First-principles data

Compound  Space group  Case  Theory  Remark  Result
monoclinic Ga2O3  -  Ga-site vanadium, Ga site in a shell of 6 O, mean radius 2.00 Å, charge states +2 and +1 with net moments of 0 μB and 1 μB respectively, the +2 state being metastable  HISS  such values missed their lab check  vertical emission energy for radiative electron capture at charge state +2 2.83 eV
Sn-doped tetragonal Hf0.5Zr0.5O2 (P42/nmc) with 6.25% of the cation sites substituted  -  epitaxial constraint: polar phase (111), biaxial strain +2%, orientation of lowest energy for this phase, 1 SQS, Hf15Zr15Sn2O64  r2SCAN+rVV10  not checked against measurements; the tetragonal cell is distorted, and is tetragonal only on average  shortest cell edge in the pseudocubic setting 5.088 Å; intermediate pseudocubic lattice parameter 5.100 Å; length of the longest pseudocubic cell edge 5.242 Å
oxidative addition RhCl(CO)(g) + PH3(g) → RhH(PH2)Cl(CO)(g)  -  -  transition-state theory with Eckart tunneling on ωB97M-V//ωB97X-D3(BJ)  this method missed its lab check on rates; in ωB97M-V at 300 °C it's limited by collisions, so only an upper bound; needs a change of spin, so may be far slower; another path, which needs no crossing of spins, may set the rate; overstated, as the saddle lies below the reactants; may be far slower at low pressure  log₁₀ reaction probability per collision (100 °C, singlet surface, high-pressure limit) 0.0; log₁₀ reaction probability per collision (200 °C, singlet surface, high-pressure limit) 0.0; log₁₀ reaction probability per collision (300 °C, singlet surface, high-pressure limit) 0.0; log₁₀ reaction probability per collision (400 °C, singlet surface, high-pressure limit) -0.1
rutile TiO2  #136  Ir_Ti defect, total magnetic moment 3 μB for q = +2 and 2 μB for q = +1  HSE06  depends on the cell's size; such energies were too low in their lab check  vertical emission energy for radiative electron capture at charge state +2 1.53 eV; vertical photoionization energy for electron emission from charge state +1 3.22 eV
Al(dmap)(CH3) adsorbed on Al/Cu-terminated θ-CuAl2(101)  -  dmap: 1-dimethylamino-2-propoxide  rev-vdW-DF2  this method missed its lab check  reaction energy of formation from solid aluminum and the gases CH4, H2O, NH3 and H2 2.11 eV
the gas-phase dissociative ionization e⁻ + SnH3(hmds) → SnH3⁺ + hmds + 2 e⁻  -  hmds: bis(trimethylsilyl)amido  B2GP-PLYP-D3(BJ)//ωB97X-D3(BJ)  not checked against measurements  0 K thermochemical threshold energy 11.14 eV
Pca2_1 Hf0.5Zr0.5O2 (111) slab in vacuum (10 cation layers)  -  Ps along c, interleaved Hf and Zr atomic layers, nothing adsorbed  one-shot HSE06 on r2SCAN+rVV10 orbitals and geometries  not checked against measurements; the k-mesh can miss a band edge  IP of the P+ surface 3.99 eV; ionization energy of the negative polar surface 7.96 eV; electron affinity (EA) on the face with positive polarisation charge 2.03 eV; E_vac − E_CBM at the negative polar face 5.99 eV; theoretical band gap (counting any surface states) 1.97 eV
bare Ti(0001) slab  -  Cl atom (in Cl4Mo; bonded to Mo, and to 3 Ti of the surface; one of 3 alike) of the adsorbed product of the step MoCl5 → MoCl4* + Cl*, adsorption density 0.84 nm⁻²  RPBE ΔSCF on r2SCAN+rVV10 geometries  its lab check passed, but had no case like this; the product may have lower forms  EB(Cl 2p3/2) (EF = 0, calibrated to one experimental line) 200.01 eV
monoclinic ZrO2  -  (H_i–La_Zr) defect complex, charge -2, atom: Zr with 7 O at 1.99 to 2.33 Å and 1 H at 2.10 Å, 2.1 Å from the defect  PBEsol ΔSCF on r2SCAN geometries  such values missed their lab check, which had only other elements  EB(Zr 3d) − EB(Zr 3d, perfect crystal) -0.68 eV
Hf0.5Zr0.5O2, tetragonal, S.G. P42/nmc  -  epitaxial constraint: polar phase (101), biaxial strain 0%, orientation of lowest energy for this phase, 1 SQS, Hf16Zr16O64  HSE06 on r2SCAN+rVV10 geometries  the same calculation in r2SCAN+rVV10 missed its lab check  total energy difference with respect to the Pca2_1 ferroelectric film 55.6 meV per formula unit
SiH2CH3 on the Si-terminated PtSi(011) surface (axes b < a < c) with a precoverage of 7.6 F per nm²  -  lateral cell area: 1.58 nm²  r2SCAN+rVV10//rev-vdW-DF2  the same calculation in rev-vdW-DF2 missed its lab check on clean surfaces; the surface itself rearranges; the layer rearranges into a lower form than its reference; may include a further rebuilding of the surface  ΔE_form with CH4, SiH4 and H2 gases as the energy reference -0.37 eV; change in adsorbate binding energy from the clean surface (positive = weakened, negative = strengthened) 0.55 eV
clean (110)-oriented AlAs surface  -  reaction PH2C(CH3)3(g) → PHC(CH3)3* + H* (dissociative adsorption; PHC(CH3)3 goes to the Al atom and H to the As atom) at two bonded surface atoms (bare Al and bare As), lateral cell size 1.36 nm²  HSE06-D3(BJ)//r2SCAN+rVV10  not checked against measurements  E_ads before reaction (negative = bound) -1.60 eV; product energy relative to the isolated reactants -0.73 eV
low quartz (SiO2)  -  (Hf_Si–Hf_Si) defect complex, charge -1, spin 1/2, about C1 symmetry, nucleus: O with 2 Hf at 1.93 to 1.97 Å, 1.97 Å from the atom with the most spin  DD-PBE0 on HSE06 geometries  -  a_iso(¹⁷O) -8.98 MHz; anisotropic part b of the ¹⁷O hyperfine interaction (A∥ = a_iso + 2b) -11.8 MHz; spin density integrated over the atom's Voronoi cell 0.090 electrons
monoclinic HfO2  P21/c  Ba on Hf's site next to interstitial Li, charge 0, spin 1/2, about C1 symmetry, nucleus: Hf with 7 O at 2.02 to 2.22 Å, 2.17 Å from the atom with the most spin  HSE06  this charge is never the stable one  spin density integrated over the atom's Voronoi cell -0.006 electrons; p-projected spin magnetization within the atom's PAW sphere -0.001 electrons; integrated d spin density inside the atomic PAW sphere -0.005 electrons
bare tungsten (110) substrate  -  band of the up-and-down vibration of H bonded to three W (mixed with the in-plane vibration of H bonded to three W; one mode per cell) at the reacting site after the step aniline → NHPh* + H* (aniline dissociates at a bond to H), A_cell = 1.1 nm²  r2SCAN+rVV10  not checked against measurements; the product may have lower forms  IR intensity per cell with the field normal to the surface 0.8 km/mol
reaction TiCpCl3* → TiCpCl2* + Cl* on Si-terminated C54-TiSi2(111) precovered with 8.8 Cl per nm²  -  lateral cell area: 1.36 nm²  harmonic transition-state theory on rev-vdW-DF2  this method missed its lab check on clean surfaces' barriers; the layer has a lower arrangement that the search missed; the surface itself rearranges; counts from the reactant's rearranged layer; the top may be too high, as its layer is in a higher form than the reactant's; the search may have missed a lower arrangement of the layer; may include a further rebuilding of the surface; no saddle, and the path may rise further; may be too fast, as any rise to the separated fragments isn't counted  log10(sr) at 300 °C, with sr the reactive sticking coefficient without blocking by the layer -18.3
wurtzite ZnO with Na on 16.7% of the cation sites and Y on 16.7% of the cation sites  -  stress-free, one quasi-random Zn32Na8Y8O48 cell, single domain  HSE06  the same calculation in r2SCAN+rVV10 missed its lab check; uncertain, as one strain is very soft; functionals disagree widely  piezoelectric charge coefficient (d33) 42.6 pm/V
gallium nitride (GaN)  -  (F_i–Li_Ga) defect complex, charge state -1  r2SCAN  such values missed their lab check, which had only other elements  initial-state chemical shift of the Ga 2p binding energy with respect to the defect-free host, averaged over 2 atoms located 3.0 Å from the center of the defect -0.63 eV; Ga 2p EB(defective) − EB(pristine) in the initial-state picture for an atom 3.1 Å from the defect centre -0.04 eV; Ga 2p EB(defective) − EB(pristine) in the initial-state picture for an atom 3.2 Å from the defect centre -0.08 eV; initial-state Ga 2p core-level binding energy shift relative to pristine bulk for an atom 3.3 Å from the defect center (3rd highest value among 3 inequivalent site types at that distance) -0.71 eV; ΔEB(Ga 2p) relative to the perfect crystal (initial state, mean of 2 atoms 3.3 Å from the defect centre, 2nd highest value among 3 kinds of site there) -0.64 eV; initial-state Ga 2p BE shift vs. pristine bulk (one atom at 3.3 Å from the defect center, highest-valued of 3 distinct environments there) -0.08 eV
wurtzite AlN  P63mc  Ni on Al's site, charge -2, 1 unpaired electron  HSE06  rough, as an atom is too loosely held to be harmonic  k_stretch(Ni–N) for the nearest N 5.6 eV/Å²; k_stretch(Ni–N) for the 2nd–3rd closest N atoms to Ni 2.8 eV/Å²; Ni–N stretching force constant for the 4th nearest N atom 2.7 eV/Å²
aqueous oxidation of the Ge-Ge bond of GeH3-GeH3 (a cluster model of germanium) by H2O2 with NH3  -  one-step oxidation mechanism, with 3 additional explicit waters, etchant as a preformed complex at 1 M  PBE0-D3(BJ)/SMD//B3LYP-D4  this method missed its lab check  Gibbs free energy of the reactant complex relative to the separated reactants at 25 °C 24.6 kJ mol⁻¹; relative Gibbs energy of the TS referenced to separated reactants (2 Ge-O bonds formed, Ge-Ge bond broken, O-O bond broken, 25 °C) 133.5 kJ mol⁻¹; relative free energy of the product complex (PC) at 25 °C, with the sum of the isolated reactants set to zero -305.6 kJ mol⁻¹
amorphous phase of In-Ga-Zn-O with 3:1:1 cation stoichiometry  -  O atom (bonded to 2 In and 2 Ga at 1.86 to 2.33 Å), quenched, defect-free, sample ID 5  HSE06 on r2SCAN geometries  such values missed their lab check; a learned potential made the glass  electric quadrupole coupling constant C_Q of the O-17 nucleus -3.19 MHz
bond-breaking step MoO2I2* → MoOI2* + O* on hydrogen-precovered molybdenum (321), 10.8 H nm⁻²  -  lateral cell area: 1.11 nm²  harmonic transition-state theory on r2SCAN+rVV10//rev-vdW-DF2  the same calculation in rev-vdW-DF2 missed its lab check on clean surfaces' barriers; the layer rearranges into a higher form than its reference, and a lower one may exist; it may split as it lands; may be too fast, as any rise to the separated fragments isn't counted  log₁₀ of the forward rate constant kf (s⁻¹) at 200 °C 6.5; log₁₀ of the forward rate constant kf (s⁻¹) at 300 °C 7.7; log₁₀ of the forward rate constant kf (s⁻¹) at 400 °C 8.5
amorphous In-Ga-Zn oxide (In:Ga:Zn = 2:1:2)  -  O atom (bonded to 1 Ga and 2 Zn; to 1 In, 1 Ga and 2 Zn without the defect; 3.36 Å from the defect) at an O vacancy with one H 2.1 Å away (charge -1; as H on metal; the missing O was bonded to 3 In and 1 Zn; the metals nearest to the vacant site are Zn at 1.7 Å, In at 1.7 Å, In at 2.1 Å, In at 2.6 Å and Zn at 3.6 Å)  LAK on r2SCAN geometries  such values missed their lab check; a learned potential made the glass; it may ionize in a larger cell; metals trap two of the electrons, and in HSE06 such forms are almost never as stable as charge +1; the sign means little, as η is near 1  electric quadrupole coupling constant C_Q of the O-17 nucleus 2.57 MHz
amorphous HfO2 sandwiched between TiN(001) electrodes  -  N atom (bonded to 3 Hf at 2.03 to 2.15 Å and 1 Ti at 2.14 Å; 0.1 Å from the defect's centre; 2.1 Å into the amorphous HfO2 from the electrode's outer plane) at an O vacancy (2.2 Å into the amorphous HfO2 from the electrode's outer plane) in a stack  LAK ΔSCF on r2SCAN geometries  atoms' shifts narrowly missed their lab check; one small model of the interface; the stack has a lower, rebuilt form; includes a wider rearrangement of the stack; atoms move off their sites  N 1s binding energy shift with respect to the same atom without the defect -0.17 eV